LAK run on Sn₂H₂Cl₄ [P2₁/c] finished: mh* (harmonic average over directions) = 2.154 m₀